Task: estimate the HSE06 result for the (100) surface of MgPbSe2 (space group C2/m) (10.1 Å film).
Answer: electron affinity 3.59 eV

Q: What does rev-vdW-DF2 give for a 2D sheet of Bi4Sb2SeTe8 (space group Cm) (1-layer)?
A: The calculated band gap is 0.78 eV.

Task: estimate the HSE06 result for K2IrO4 (space group C2/m).
Answer: magnetic moment 0.14 μB per atom

Task: estimate the HISS result for PtCuZn3 (space group C2/c).
Answer: density of states within about 0.2 eV of the Fermi level 0.230 states/eV per atom

Task: estimate the LDA result for a chlorine-on-selenium substitution (Cl_Se) (site 3 of 3) in MgCd3Se3Te (space group P3m1) (1 of 12 replaced).
Answer: calculated gap between filled and empty levels 0.000 eV

Task: estimate the GAM result for NiAuSn4 (space group P21/c).
Answer: density of states within about 0.4 eV of the Fermi level 0.438 states/eV per atom

Q: What does TASK give for AuAl (001) (space group P4/nmm) (d_slab = 10.5 Å) (remark: doubtful)?
A: The density of states within about 0.2 eV of the Fermi level is 0.216 states/eV per atom.

Task: estimate the rVV10 result for Ge substituting for Ga in β-GaS (space group P63/mmc) (1 in 16).
Answer: calculated widest gap near the Fermi level 0.348 eV and calculated gap between filled and empty levels 0.000 eV
When undoped GaS (P63/mmc) is measured, the band gap is 2.5 eV.

Task: estimate the r2SCAN+D3(BJ)-ATM result for Ta4Ru (space group I4/m).
Answer: volume 16.9 Å³ per atom

Q: What does r2SCAN+SOC give for Ta2BP (11-20) (space group P63/mmc) (d_slab = 8.3 Å)?
A: The work function is 4.28 eV.

Q: What does HSE06 give for a sulfur-on-oxygen substitution (S_O) in Ba2RuFeO6 (space group Fm-3m) (1 of 24 replaced) (remark: not the ground state)?
A: The largest spin moment on one atom is 4.152 μB.

Q: What does rev-vdW-DF2 give for In3Ga3Se4Te2 (space group Cm) (remark: doubtful: the gap is so narrow that the bands may be inverted)?
A: The electron effective mass is 0.07 electron masses.